Within r2SCAN, Lu4Pd2N in Fd-3m is found to have a calculated band gap of 0.00 eV.

Within r2SCAN, Ta2TeSe3 in P63/mmc is found to have a density of 8.09 g/cm³, an energy above competing phases of 7 meV/atom, a cohesive energy of 5.08 eV/atom and a states at Fermi level of 0.21 per eV per atom.

Within r2SCAN, Fe5Ga3 in Cmmm is found to have a bulk modulus of 145 GPa.

Within r2SCAN, Si8BC6N in P-42m is found to have a net magnetic moment of 0.00 μB/atom.

Within r2SCAN, ZrAl2Si in I-4m2 is found to have a formation energy of -0.46 eV/atom.

The (100) surface plane of La5Th3Ge6 in Amm2 was studied in r2SCAN, where its surface energy equals 0.88 J/m2.

Within r2SCAN+rVV10, Hf2O3Se in P4/nmm is found to have a shear modulus of 91 GPa and a Young's modulus of 230 GPa.

Within PBEsol, NaZr2Nb2Ge2O in P4/nmm is found to have a volume of 17.6 Å³/atom.

Sr2NdN2Cl in P-3m1 was studied in vdW-DF-cx, where its volume equals 20.3 Å³/atom.

Within r2SCAN, rosiaite-type CoGeTeO6 is found to have a density of 6.12 g/cm³, an energy above competing phases of 48 meV/atom and a cohesive energy of 4.43 eV/atom.

ZnNi(CN)4 in P42/mcm was studied in r2SCAN, where its formation energy equals 0.17 eV/atom.

KGaSe2 in I4/mcm was studied in HSE06, where its calculated band gap equals 3.00 eV.

Within r2SCAN, Zr2MoSi2 in P4/mbm is found to have a shear modulus of 110 GPa and a Young's modulus of 272 GPa.

The (201) surface of VO in Pmmn was studied in r2SCAN, where its surface energy equals 1.91 J/m2.

Within HSE06, Na10H(CH3)(CN2)4 in P-1 is found to have a calculated least direct gap of 4.85 eV.

Within r2SCAN, MgZnBe2Te4 in Pc is found to have a calculated band gap of 2.48 eV.